Relaxed structures from a DFT study of the aqueous cleavage of the Ti-O bond of Ti(OSiH3)2(OH)-OSiH3 (a cluster model of a silicate of Ti) by water; 3 further explicit waters, hydrolysis

They can include metastable forms and fragments. Learned potentials proposed many of the starting structures.

The reactants' complex (18 H, 8 O, 3 Si and 1 Ti atoms, singlet), relaxed in B3LYP-D4 in a continuum of water:
30
pbc="F F F"
O -0.394 1.414 -1.175
Ti 0.302 -0.112 -0.508
O 2.079 0.273 -0.743
Si 3.707 0.093 -0.715
O 0.378 -0.263 1.362
Si 1.202 -1.027 2.566
O 0.273 -1.602 -1.594
Si 1.033 -2.577 -2.672
O -3.279 1.101 1.147
O -1.835 -0.795 -0.142
O -3 2.105 -1.381
O -1.054 1.92 2.424
H -1.355 1.656 -1.275
H 4.287 0.925 0.37
H 4.076 -1.326 -0.48
H 4.282 0.532 -2.013
H 0.983 -0.298 3.84
H 2.657 -1.052 2.261
H 0.722 -2.424 2.717
H 2.408 -2.082 -2.942
H 0.274 -2.607 -3.948
H 1.116 -3.958 -2.13
H -4.022 0.911 1.739
H -0.493 1.21 2.039
H -2.419 -0.162 0.351
H -2.304 -0.998 -0.966
H -3.109 3.066 -1.43
H -3.269 1.857 -0.466
H -2.549 1.477 1.707
H -0.699 2.744 2.057

The products' complex (18 H, 8 O, 3 Si and 1 Ti atoms, singlet), relaxed in B3LYP-D4 in a continuum of water:
30
pbc="F F F"
O -0.071 -1.216 -1.219
Ti 0.64 0.443 -1.049
O -0.654 1.513 -0.366
Si -2.103 2.285 -0.298
O 1.178 1.052 -2.674
Si 1.087 1.83 -4.118
O -0.471 -0.818 2.486
Si -0.583 0.694 3.154
O 2.064 0.402 0.073
O -2.057 -1.76 0.467
O 1.945 -1.716 1.804
O 1.571 -3.281 -0.357
H -0.867 -1.451 -0.654
H -2.422 2.876 -1.622
H -3.166 1.318 0.075
H -2.041 3.365 0.716
H 2.435 2.324 -4.496
H 0.599 0.897 -5.164
H 0.155 2.982 -4.019
H -0.506 0.619 4.636
H -1.904 1.236 2.767
H 0.502 1.576 2.665
H 1.014 -4.066 -0.246
H 2.139 -0.305 0.762
H -2.795 -1.146 0.335
H -1.571 -1.411 1.254
H 2.598 -2.025 2.449
H 1.868 -2.42 1.106
H 0.981 -2.602 -0.762
H 0.433 -1.191 2.293

The products' complex (18 H, 8 O, 3 Si and 1 Ti atoms, singlet), relaxed in B3LYP-D4 in a continuum of water:
30
pbc="F F F"
O -0.998 -2.007 2.488
Ti -0.47 -0.137 1.334
O 1.078 0.025 2.348
Si 2.658 -0.381 2.196
O -0.189 1.316 0.253
Si -0.669 2.622 -0.604
O 0.815 -0.615 -2.245
Si 2.117 0.336 -2.597
O 0.26 -1.455 0.139
O -2.307 -0.629 0.186
O -1.911 -0.499 -2.468
O -1.687 0.596 2.539
H -1.822 -2.006 3
H 2.844 -1.849 2.338
H 3.443 0.3 3.258
H 3.188 0.037 0.871
H -2.063 2.994 -0.244
H -0.615 2.343 -2.061
H 0.224 3.771 -0.309
H 1.97 0.755 -4.011
H 3.388 -0.418 -2.436
H 2.181 1.538 -1.729
H -2.546 0.222 2.781
H 0.666 -0.929 -1.293
H -2.196 -0.58 -0.806
H -3.062 -0.061 0.401
H -2.229 0.34 -2.835
H -0.927 -0.452 -2.528
H -0.951 -2.877 2.061
H -0.188 -2.297 -0.027

A reactant or product on its own (8 H, 4 O, 2 Si and 1 Ti atoms, singlet), relaxed in B3LYP-D4 in a continuum of water:
15
pbc="F F F"
O -0.433 -2.238 1.649
Ti 0.122 -0.573 1.181
O 0.87 0.15 2.671
O 1.315 -0.646 -0.172
Si 2.051 -0.497 -1.635
O -1.261 0.432 0.603
Si -2.246 1.418 -0.268
H -0.871 -2.873 1.058
H 1.261 1.038 2.726
H 3.47 -0.115 -1.432
H 1.369 0.548 -2.437
H 1.988 -1.792 -2.357
H -2.271 2.766 0.352
H -1.745 1.525 -1.66
H -3.619 0.856 -0.28
